Simulation summary

PBEsol run on SiO2: α-quartz with 2 C, 1 N and 1 H added, and 2 Si removed, structure fa42a1 finished: relative energy (starting structure = 0) = 1.27 eV